Calculations on NaLiN$_6$ in C2/m, No. 12 with r2SCAN yield an optical dielectric constant calculated with r2SCAN of 2.57.

Calculations on Mg2CdP2 in P-3m1 with r2SCAN yield an optical dielectric constant calculated with r2SCAN of 10.53.

Calculations on NaAg3O2 in Ibam with r2SCAN yield an optical dielectric constant calculated with r2SCAN of 5.92.

With r2SCAN, we obtain for Tl$_2$AsF$_5$ in Fmm2, No. 42 an optical dielectric constant calculated with r2SCAN of 3.12.

Calculations on Ge$_3$F$_8$ in C2/m, No. 12 with r2SCAN yield an optical dielectric constant calculated with r2SCAN of 2.55.

With r2SCAN, we obtain for AgK$_2$As in Cmcm, No. 63 an optical dielectric constant calculated with r2SCAN of 6.27.

With r2SCAN, we obtain for Li2YIO6 in R-3 an optical dielectric constant calculated with r2SCAN of 3.40.

With r2SCAN, we obtain for Na$_2$CsBAs$_2$ in I4/mmm, No. 139 an optical dielectric constant calculated with r2SCAN of 4.76.

With r2SCAN, we obtain for Cu$_2$C$_6$N$_5$H$_4$Br in Cc, No. 9 an optical dielectric constant calculated with r2SCAN of 4.36.

With r2SCAN, we obtain for BiAsO3 in P21/m an optical dielectric constant calculated with r2SCAN of 5.49.

With r2SCAN, we obtain for SnCa$_3$O in P6$_3$/mmc, No. 194 an optical dielectric constant calculated with r2SCAN of 10.90.

Calculations on Sr$_3$SbI$_3$ in Pm-3m, No. 221 with r2SCAN yield an optical dielectric constant calculated with r2SCAN of 4.90.

Calculations on Rb3Ta(O2)4 in I-42m with r2SCAN yield an optical dielectric constant calculated with r2SCAN of 2.61.

With r2SCAN, we obtain for WNbCsO$_6$ in Ima2, No. 46 an optical dielectric constant calculated with r2SCAN of 4.70.

With r2SCAN, we obtain for NaIrPbH6 in P4/nmm an optical dielectric constant calculated with r2SCAN of 5.04.

With r2SCAN, we obtain for inverse spinel TiMg$_2$O$_4$ in Imma, No. 74 an optical dielectric constant calculated with r2SCAN of 3.87.

With r2SCAN, we obtain for double perovskite TaScBa$_2$O$_6$ an optical dielectric constant calculated with r2SCAN of 4.55.

Calculations on LiAsTe$_2$ in R-3m, No. 166 with r2SCAN yield an optical dielectric constant calculated with r2SCAN of 19.94.

With r2SCAN, we obtain for La$_2$LiSbO$_6$ in P2$_1$/c, No. 14 an optical dielectric constant calculated with r2SCAN of 4.14.

Calculations on Sr$_4$LiB$_3$N$_6$ in Im-3m, No. 229 with r2SCAN yield an optical dielectric constant calculated with r2SCAN of 3.91.

Calculations on Hg$_2$Ge$_2$O$_5$ in C2, No. 5 with r2SCAN yield an optical dielectric constant calculated with r2SCAN of 3.34.

Calculations on Li3(OH)2I in Pmmn with r2SCAN yield an optical dielectric constant calculated with r2SCAN of 2.69.

Calculations on CrCa$_2$N$_3$ in P-1, No. 2 with r2SCAN yield an optical dielectric constant calculated with r2SCAN of 6.63.

Calculations on Sr$_4$As$_2$O in I4/mmm, No. 139 with r2SCAN yield an optical dielectric constant calculated with r2SCAN of 6.70.

Calculations on double perovskite ZrMgLa$_2$O$_6$ with r2SCAN yield an optical dielectric constant calculated with r2SCAN of 4.46.

With r2SCAN, we obtain for ZrAg$_2$Br$_6$ in P-31m, No. 162 an optical dielectric constant calculated with r2SCAN of 5.28.

Calculations on Al$_2$CaTe$_4$ in I422, No. 97 with r2SCAN yield an optical dielectric constant calculated with r2SCAN of 7.24.

With r2SCAN, we obtain for CsBiSe2 in R-3m an optical dielectric constant calculated with r2SCAN of 8.12.

With r2SCAN, we obtain for PbSiO$_4$ in I4$_1$/amd, No. 141 an optical dielectric constant calculated with r2SCAN of 4.69.

Calculations on HfSeS in R3m, No. 160 with r2SCAN yield an optical dielectric constant calculated with r2SCAN of 9.03. Experiment gives HfSeS (CdI2 type, P-3m1) an electronic permittivity of 9.8 (in the basal plane, 298 K, infrared reflectance).

With r2SCAN, we obtain for Sn$_2$RbCl$_5$ in I4/mcm, No. 140 an optical dielectric constant calculated with r2SCAN of 3.93.

Calculations on MgCaSi$_2$P$_4$ in I-4, No. 82 with r2SCAN yield an optical dielectric constant calculated with r2SCAN of 8.69.